Computed values

formula & symmetry & case & theory & remark & result & experiment \\
\hline
Mn$_3$Ir & P6$_3$/mmc, hexagonal & +1.6% equibiaxial strain in (10$\bar{1}$0) & DFT-PBE & - & lattice parameter c 4.107 Å; ρ$_{calc}$ 12.44 g/cm3; mean nearest-neighbour distance 2.459 Å; minimum first-shell distance around Mn 2.422 Å; longest Mn bond length in the first coordination shell 2.803 Å; out-of-plane strain normal to (10$\bar{1}$0) -1.157 % & unstrained Mn3Ir (L12 (AuCu3 type), Pm-3m): density 11070 kg/m³, or 11.07 g/cm³ \\
PbSbAsO6 & P312 & +1.2% biaxial strain in the (0001) plane & DFT-HSE06 & - & computed minimum direct band gap 3.433 eV & - \\
Pb$_3$SnS$_4$ & P4/mmm, tetragonal & - & PET-OMAD-S (machine-learned potential) & - & formation energy per atom -0.53 eV/atom & - \\
Zn2Ga3AlO8 & R-3m & +1.5% biaxial strain in the (0001) plane & DFT-PBE & - & CBM effective mass 0.26 m_e & - \\
WC-type MoP & - & - & TPSS & - & average DOS within approximately ±0.2 eV of the Fermi level 0.383 states/eV per atom; average band velocity magnitude at E$_F$ 6.296 10⁵ m/s & - \\
WSnSe$_4$ & P3m1, trigonal & - & PET-OMat-S (machine-learned potential) & doubtful: it includes the strain energy of another functional's geometry & formation energy per atom -0.20 eV/atom & - \\
SnSb & P4/mmm, tetragonal & - & PET-OMAD-S (machine-learned potential) & - & formation energy per atom -0.03 eV/atom & - \\
AlGa$_3$SbP$_3$ & R3m, rhombohedral & - & GW (G₀W₀@PBEsol) & - & computed bandgap energy 0.93 eV & - \\